formula, symmetry, case, method, remark, result
gas-phase reaction GaBr3(AsH3) → GaBr3 + AsH3, -, -, ωB97M(2)//PBE0-D3(BJ), this method missed its lab check, reaction enthalpy for bond cleavage at 298 K 48.9 kJ/mol
the reaction SiBr2N(CH3)2* → SiBrN(CH3)2* + Br* on Si-terminated TiSi(210) (axes b < c < a), -, -, harmonic transition-state theory on optB88-vdW//rev-vdW-DF2, the same calculation in rev-vdW-DF2 missed its lab check on barriers, "log10 k_fwd (s⁻¹) at 200 °C 12.4; log10 k_fwd (s⁻¹) at 300 °C 12.4; log10 k_fwd (s⁻¹) at 400 °C 12.4; log₁₀(k_−1/s⁻¹), reverse step, per site with θ = 1 for each reacting adsorbate, T = 300 °C 11.0"
"Ge(100)-(2×1), with one OH and one H on each dimer, and every OH on the same side of the row", -, "band of the Ge-O stretch of OH bonded to Ge (2 modes per cell) at the reacting site before the step O-H* + Hf(NMe2)4 → O-Hf(NMe2)3* + HNMe2, 1.3 nm² cell", DFT-PBEsol, -, mean internuclear distance r of the bonds taking part in the stretch 1.807 Å
β-Ga2O3, -, "C(O), O site surrounded by 4 Ga atoms averaging 2.01 Å away, m_tot(q = -1) = 1 μB, m_tot(q = -2) = 0 μB, q = -1 not in its ground-state configuration", HISS, "the host also self-traps holes; such barriers missed their lab check, and real ones can be far lower", "Marcus hole-capture barrier, q = -2 1.52 eV"
RuAl(110) (clean surface), -, "Cl atom (in Cl4W; bonded to W; one of 2 alike) of reacted WCl6 (split into Cl4W (on Al and Ru) and 2 × Cl (on Al and Ru)), areal coverage of 1.00 per square nanometer", RPBE ΔSCF on r2SCAN+rVV10 geometries, "its lab check passed, but had no case like this; other products may be lower", Fermi-referenced Cl 2p3/2 XPS binding energy calibrated to a single measured peak 198.68 eV
Rh, Fm-3m, "free-standing 0.44 nm thick (111) film, 2 atomic layers, 300 K, current along [1-21]", PBEsol on rescaled r2SCAN geometries, not checked against measurements; the relaxation wasn't fully converged, Sharvin conductance per width GSh/W at a Fermi-level offset of -0.2 eV 12.0 G₀/nm; Sharvin conductance per width GSh/W at a Fermi-level offset of -0.1 eV 12.0 G₀/nm; Sharvin conductance per width GSh/W at a Fermi-level offset of +0.1 eV 11.4 G₀/nm; Sharvin conductance per width GSh/W at a Fermi-level offset of +0.2 eV 11.1 G₀/nm
beta-Si3N4, -, "Cd(Si), charge state -2", DFT-r2SCAN, -, average Bader charge of 4 N atoms 2.1 Å from the defect center -2.16 e; average Bader charge of 3 Si atoms 3.0 Å from the defect center 3.09 e; QTAIM charge of a single N atom 3.0 Å away from the defect centre -2.31 e; average Bader charge of 2 Si atoms 3.1 Å from the defect center 3.09 e; average Bader charge of 3 Si atoms 3.2 Å from the defect center 3.09 e; QTAIM charge of a single N atom 3.2 Å away from the defect centre -2.32 e
non-crystalline In–Ga–Zn oxide with [In]:[Ga]:[Zn] = 1:3:2, -, "O atom (bonded to 1 In and 2 Ga; 3.30 Å from the defect) at an O vacancy (charge +2; the missing O was bonded to 1 In, 1 Ga and 1 Zn; nearest metals In at 2.4 Å, Zn at 2.4 Å, Ga at 3.2 Å, Ga at 3.3 Å and In at 3.4 Å)", HSE06 on r2SCAN geometries, such values missed their lab check; a learned potential made the glass; includes a lasting rearrangement of the glass, C_Q (e²qQ/h) of ¹⁷O 6.13 MHz
amorphous In-Ga-Zn oxide (In:Ga:Zn = 3:1:1), -, "O atom (bonded to 2 In and 1 Zn; 3.55 Å from the defect) at interstitial H (charge -1; as H on metal; nearest metals In at 1.9 Å, In at 2.1 Å, In at 2.9 Å, In at 3.2 Å and In at 3.7 Å)", LAK on r2SCAN geometries, such values missed their lab check; a learned potential made the glass; usually not the lowest form at this charge; includes a lasting rearrangement of the glass, C_Q (e²qQ/h) of ¹⁷O 4.59 MHz
amorphous GaZnO_x (Ga/Zn = 5/1), -, "O atom (neighbours Ga at 1.87 Å (which has 4 O), Ga at 1.91 Å (4 O), Ga at 2.07 Å (5 O); H at 2.00 Å; 2.0 Å from the defect) at interstitial H (charge 0; as H on metal; nearest metals Ga at 2.0 Å, Ga at 2.1 Å, Ga at 2.3 Å, Ga at 2.5 Å and Ga at 3.0 Å)", DFT-r2SCAN, a learned potential made the glass; this form is never the stable one in HSE06, s contribution to the local spin moment in the PAW sphere 0.007 electrons; p-projected spin density integrated over the atomic PAW sphere 0.143 electrons
clean (110) surface of tungsten, -, "reaction HfCl4 → HfCl3* + Cl* at a full inhibitor layer of 2,2,6,6-tetramethyl-3,5-heptanedione (enol) (bound by Hthd → C11H19O2* + ½ H2; 1.3 per nm²), A = 1.48 nm² per cell", r2SCAN+rVV10, not checked against measurements, E(adsorbed products) − E(separated reactants) -1.48 eV
non-crystalline In–Ga–Zn oxide with [In]:[Ga]:[Zn] = 1:3:6, -, "O atom (bonded to 1 Ga and 3 Zn; 2.73 Å from the defect) at an O vacancy (charge +2; the missing O was bonded to 1 Ga and 3 Zn; nearest metals Zn at 1.9 Å, Zn at 2.4 Å, Ga at 2.8 Å, Zn at 3.0 Å and Zn at 3.1 Å)", LAK on r2SCAN geometries, such values missed their lab check; a learned potential made the glass, C_Q (e²qQ/h) of ¹⁷O 4.67 MHz
NbOI2-type NbOBr2 monolayer, -, "in a form with the cell's two metals shifted opposite ways, on its own relaxed lattice", DFT-PBEsol, not checked against measurements, total energy with respect to the polar structure 3.18 meV per 8-atom cell
pristine cobalt (0001) substrate, -, "C atom (bonded to 3 H and C; one of 2 alike) of intact adsorbed acetylacetone (enol), areal coverage of 1.19 per square nanometer", r2SCAN ΔSCF on r2SCAN+rVV10 geometries, not checked against measurements, "core-level C 1s binding-energy shift (relative to C bonded to 3 H and C in gaseous Hacac, 1.49 Å from its heavy neighbour, after adding the adsorbate-free surface's work function) -1.60 eV; initial-state part of the C 1s shift (relative to C bonded to 3 H and C in gaseous Hacac, 1.49 Å from its heavy neighbour, after adding the adsorbate-free surface's work function) 0.83 eV; final-state (screening) part of the C 1s shift (relative to C bonded to 3 H and C in gaseous Hacac, 1.49 Å from its heavy neighbour, after adding the adsorbate-free surface's work function) -2.43 eV"
"CHCHCHCC(ads) → CHCHCH(ads) + C2(ads) on δ-Ni2Si(100) with Ni termination, axes b < a < c", -, -, harmonic transition-state theory on r2SCAN+rVV10//rev-vdW-DF2, the same calculation in rev-vdW-DF2 missed its lab check on barriers, "log10 k_fwd (s⁻¹) at 200 °C -1.8; log10 k_fwd (s⁻¹) at 300 °C 0.8; log10 k_fwd (s⁻¹) at 400 °C 2.7; log₁₀(k_−1/s⁻¹), reverse step, per site with θ = 1 for each reacting adsorbate, T = 300 °C 2.8"
bare monoclinic ZrO2(-111), -, "ligand transfer O* + Hacnac → O-H* + acnac* (acnac = 4-iminopent-2-en-2-olate), which hands acnac to a top Zr atom (originally bonded to 6 O), 1.33 nm² cell", transition-state theory on rev-vdW-DF2//r2SCAN+rVV10, not checked against measurements; the barrier may be largely the molecule's release from another site, log10(k/s⁻¹) from the adsorbed state at 150 °C 9.1; log10(k/s⁻¹) from the adsorbed state at 250 °C 9.8; log10(k/s⁻¹) from the adsorbed state at 350 °C 10.3